At the band alignment (HSE06, as a correction to r2SCAN+rVV10) level, the RbKNa2Bi2Si2O13C2 (001) surface (P1) shows a limiting barrier from silicon by HSE06 of 1.12 eV, a barrier for holes from silicon by HSE06 at the most stable face of 1.12 eV and a barrier for electrons from silicon by HSE06 at the most stable face of 3.00 eV.